At the HISS level, SnGePt2O8 [Immm] (remark: doubtful: the cell and its end members may not have kept one structure) shows an energy of mixing from SnPtO4 and GePtO4 in the Cmmm structure of 15.69 meV/atom.